| Formula | Space group | Case | Functional | Density of states within about 0.4 eV of the Fermi level [states/eV per atom] |
|---|---|---|---|---|
| Hf<sub>2</sub>ZrTaS<sub>8</sub> | C2/m, #12 | neutral S vacancy defect (next to 2 Hf and 1 Zr), 36-site supercell | HSE06+D3(BJ) | 0.306 |